Simulation summary

We ran r2SCAN on Li2CaTa2O7 (I4/mmm) and found that its rigidity modulus is 86 GPa and its Young modulus is 209 GPa.
When Tl4InTe3 (I4/mcm) is calculated with r²SCAN+rVV10, the rigidity modulus is 15 GPa and the Young modulus is 40 GPa.
When LaNi4B4 (P4_2/n) is calculated with PBE, the rigidity modulus is 73.6 GPa and the Young modulus is 194 GPa.
When NiPtAl2 (Fm-3m) is calculated with PBE, the rigidity modulus is 46.4 GPa and the Young modulus is 128 GPa.
We ran r2SCAN on Rh2As (P4/nmm) and found that its rigidity modulus is 44 GPa and its Young modulus is 122 GPa.
We ran r2SCAN on GdOs3BeB (P63/mmc) and found that its rigidity modulus is 81 GPa and its Young modulus is 218 GPa.
We ran r2SCAN on corundum-type Co2O3 and found that its rigidity modulus is 170 GPa and its Young modulus is 424 GPa.
We ran PBE on Sn2SiO6 (P42/mnm) and found that its rigidity modulus is 107.2 GPa and its Young modulus is 273 GPa.
We ran r2SCAN on V2Be3As (P6_3/mmc) and found that its rigidity modulus is 141 GPa and its Young modulus is 332 GPa.
We ran r²SCAN+rVV10 on NaLaCl4 (P3) (no spin) and found that its rigidity modulus is 19.1 GPa and its Young modulus is 49.8 GPa.
We ran r2SCAN on Co2BeGe2 (P-4c2) and found that its rigidity modulus is 72 GPa and its Young modulus is 188 GPa.
We ran r2SCAN on double perovskite Cs2TlAgCl6 and found that its rigidity modulus is 12 GPa and its Young modulus is 33 GPa.